Within r²SCAN+rVV10, rutile-phase TiO2 doped substitutionally with 1 Al in place of Ti and interstitially with 1 H per 8 formula units (lowest-energy arrangement considered, (101) film with in-plane lattice parameters fixed to those of RuO2, SG P1, axes as in ideal rutile) (remark: not checked against measurements; for one orientation of the dopants; undoped rutile TiO2 comes out much too soft; includes local shifts around the defects) is found to have a mean Ti polar displacement along the a axis of 0.004 Å, a mean polar off-centring of titanium along the b axis of 0.028 Å, a c component of the average Ti polar displacement of 0.045 Å and an ionic polarisation using formal charges of 8.7 μC/cm2. rutile TiO2 with 2 Al for Ti and 1 O vacancy in 16 formula units (lowest arrangement found, (110) film strained 50% of the way to the lattice of MoO2, space group Cm, the ideal rutile cell's axes a ≤ b) was studied in r²SCAN+rVV10 (remark: not checked against measurements; the rutile cell can't hold a distortion that may lower it; for one orientation of the dopants; undoped rutile TiO2 comes out much too soft; includes local shifts around the defects), where its mean Ti polar displacement along the a axis equals 0.036 Å, its mean polar off-centring of titanium along the b axis equals 0.036 Å and its c component of the average Ti polar displacement equals 0.019 Å.